First-principles data

Within r²SCAN, Ti at the Cu(111)/B1-TaN(111) CSL interface (Ta termination) (solute coverage 1 atom per 0.72 nm², 13:9 coincidence cell, 13.9° rotation, TaN strained -2.3% and -2.3%) (remark: not checked against measurements; an idealized interface, with no sites tried inside the TaN; the partner has distorted) is found to have a segregation energy from a substitutional site in bulk Cu (negative if bound) (most stable site) of -0.44 eV.
SiHCl3(ads) → SiHCl2(ads) + Cl(ads) on Si-terminated tetragonal MoSi2(112), CO-precovered at 8.1 nm⁻² (periodic surface cell of 1.24 square nanometres) was studied in rev-vdW-DF2 (remark: this method missed its lab check on clean surfaces' barriers; the surface itself rearranges; the layer rearranges into a lower form than its reference; an adsorbed state may be short-lived; the layer has a lower arrangement that the search missed; the barrier may be too high, as the path starts above the reactants' lowest state; counts from the reactant's rearranged layer; the top may be too high, as its layer is in a higher form than the reactant's; may include a further rebuilding of the surface; a lower path, on which other bonds change too, may exist), where its activation barrier from the adsorbed reactant equals 1.62 eV.
Within RPBE//r²SCAN+rVV10, the reaction O-Ru(C5H5)* + N2H4 → O-Ru(NHNH2)* + CpH (co-reactant's ligand exchange; following O-H* + RuCp2 → O-Ru(C5H5)* + CpH; the grafted Ru is bonded to one O and one OH of the surface) on α-cristobalite SiO2(101) with 4.9 single silanols per nm² (1.63 nm² cell) (remark: r2SCAN+rVV10 missed its lab check on barriers; a spin crossing wasn't calculated; the path ends above the lowest product, and the step's own rise may be far lower) is found to have an overall barrier (largest rise from any state to a later one, desorption included) of 3.01 eV.
An O atom (neighbours Ga at 1.84 Å (which has 4 O), Zn at 2.01 Å (4 O), In at 2.05 Å (5 O)) in amorphous 1:3:2 indium-gallium-zinc oxide (defect-free, melt-quenched sample 5, broadened by 1 eV, energy scale aligned to the experimental peak of ZnO) was studied in r²SCAN with half a core hole (remark: such values missed their lab check; a learned potential made the glass), where its onset of the O K-edge absorption (where the cross-section reaches 0.25 Mb) equals 531.81 eV, its centroid of the O K-edge absorption (over 528 to 548 eV) equals 538.88 eV and its peak energy of the O K-edge absorption (the only peak) equals 537.7 eV.
Within r²SCAN-D4//ωB97X-D3(BJ), the gas-phase protolysis Zr(CH3O)Cl3 + CH3OH → Zr(CH3O)2Cl2 + HCl (remark: the same calculation in ωB97M-V missed its lab check on activation energies; the saddle lies below the separated products) is found to have an activation enthalpy at 298 K (from separated reactants, singlet path) of -3.2 kJ/mol.
N2H4* → NH2NH* + H* on EtCp-precovered Ir(211) (1.6 EtCp/nm²) (periodic surface cell of 1.82 square nanometres) was studied in r²SCAN+rVV10//rev-vdW-DF2 (remark: the same calculation in rev-vdW-DF2 missed its lab check on clean surfaces' barriers), where its activation barrier from the adsorbed reactant equals 0.60 eV and its reverse activation barrier from the separately adsorbed products equals 1.40 eV.
Within RPBE on r²SCAN geometries, vacancy-assisted Ir migration in molybdenum in #229 (replacing molybdenum, with a molybdenum-site vacancy as its partner) (remark: not checked against measurements) is found to have a migration barrier (in all three dimensions) of 1.13 eV, a top of the highest hop in which the guest moves (above the lowest guest-vacancy pair) of 0.94 eV and a solute-vacancy binding energy (positive if they attract) of 0.54 eV.
Within r²SCAN (VASP), an interstitial Li atom at the I3 (T2) SF on (0001) in germanium in #194 (q = +1) (remark: not checked against measurements) is found to have a segregation energy (on the lowest site in or beside the fault, negative if bound) of 0.025 eV.